At the HSE06 level, an interstitial Au atom (Au_i) in CdI2-type HfS2 (remark: a lower state may be missing; spin-orbit coupling matters here, and is left out; less sure for a partly filled d or f shell; a charge may not be stable; this method missed its lab check) shows a transition level above valence band (+2/+1) of 0.45 eV and a transition level below conduction band (+2/+1) of 1.41 eV.
At the DD-r²SCAN level, a H–vacancy defect pair (H_i–Vac_In) in InGaZnO4 (P2/m) (cation-ordered structure, In site coordinated by 6 O, average distance 2.19 Å, total magnetic moment 1 μB for q = -1 and 0 μB for q = -2) shows a transition level above valence band (-1/-2) of 1.95 eV and a transition level below conduction band (-1/-2) of 2.13 eV.